Q: What does OFR2 give for neutral interstitial hydrogen in SnGe13 in R3m (in the tin-rich limit, using a cell of 42 atoms) (remark: doubtful: it includes the strain energy of another functional's geometry)?
A: The ΔE_f is 1.51 eV.

Task: estimate the DFT (r2SCAN) result for calcium substituting for gadolinium in Mg3Gd in Fm-3m (on 1 of 8 sublattice sites) (remark: not the ground state).
Answer: spin polarization near the Fermi level 3.89 %, net spin magnetization integrated over the cell 51.91 μB and largest on-site spin moment 7.313 μB

Q: What does WC give for a CrMn2Si(110) slab in P4/mmm (5.9 Å slab) (remark: doubtful)?
A: The work function Φ is 4.71 eV.

Q: What does DFT (r2SCAN) give for neutral antisite gallium on the aluminum sublattice (site 3 of 4) in Ga3Al4P6As in R3m (56-atom cell, chemical potentials of the pure elements)?
A: The ΔE_f is 0.46 eV.

Q: What does DFT (r2SCAN) give for a Mg3VRh4(110) slab in P4/mmm (4.3 Å slab)?
A: The work function Φ is 3.90 eV.

Q: What does hybrid DFT (HSE06) give for a neutral bromine self-interstitial in CsSnFBr2 in P-1 (30-atom cell, chemical potentials of the pure elements)?
A: The ΔE_f is 0.83 eV.

Task: estimate the DFT (r2SCAN) result for a neutral Ru vacancy in Hf2RuSi2 in C2/m (30-atom cell).
Answer: electronic density of states near the Fermi level (within about 0.4 eV) 0.457 states/eV per atom

Q: What does DFT (r2SCAN) give for a (001)-oriented film of Au2Ag8Zn (thickness ≈ 12 Å, indices referred to the ordered cell, Cu substituted for the outermost Ag)?
A: The work function Φ is 4.49 eV.